Simulation summary

Within r2SCANh, Zr3GeMo8O32 in #5 (no spin) is found to have a density of 4.81 g/cm³. Be2Mo5B4 in #65 was studied in r2SCAN meta-GGA, where its density equals 8.01 g/cm³, its energy relative to competing phases equals 30 meV per atom, its cohesive energy equals 5.94 eV per atom and its density of states at the Fermi energy equals 0.34 per eV per atom. SnHgAg2Te4 in #82 was studied in r2SCAN+rVV10, where its density equals 6.51 g/cm³, its energy relative to competing phases equals 16 meV per atom and its cohesive energy equals 2.71 eV per atom. Within r2SCAN+U, CaCoGeO4 in Pnma is found to have a density of 4.33 g/cm³ and an energy relative to competing phases of -6 meV per atom. Within r2SCAN meta-GGA, Mn2TaB4 in #71 is found to have a density of 8.99 g/cm³, an energy relative to competing phases of -13 meV per atom, a cohesive energy of 6.20 eV per atom and a density of states at the Fermi energy of 0.24 per eV per atom. SnHo4Se3 in #139 was studied in r2SCAN+rVV10, where its density equals 8.58 g/cm³, its energy relative to competing phases equals 5 meV per atom and its density of states at the Fermi energy equals 0.31 per eV per atom. AlTaTi2C2 in #194 was studied in r2SCAN meta-GGA, where its density equals 7.01 g/cm³, its energy relative to competing phases equals -13 meV per atom, its cohesive energy equals 6.86 eV per atom and its density of states at the Fermi energy equals 0.38 per eV per atom. Hf4BN3 in #166 was studied in r2SCAN meta-GGA, where its density equals 13.05 g/cm³, its energy relative to competing phases equals 74 meV per atom, its cohesive energy equals 7.34 eV per atom and its density of states at the Fermi energy equals 0.22 per eV per atom.